1. corundum-type V2O3 in R-3c, (10-11) surface, 7.9 Å film: PBEsol magnetic moment 0.1 μB/atom
2. ordered Mg0.5Cd0.5S0.5Se0.5 in P4/mmm, no. 123, (110)-oriented surface, thickness t = 16.3 Å: PBEsol vacuum work function 4.9 eV
3. Sr2PbC3O9 in C2: AM05 (remark: doubtful: it includes the strain energy of another functional's geometry) heat of formation -2.0 eV atom⁻¹
4. Pu-Ni-Ga compound PuNiGa in P31m, no. 157, substitutional Ca impurity at the Pu site, 1 of 9 replaced: MACE-MPA-0 (machine-learned potential) (remark: not the ground state) energy of substitution 0.3 eV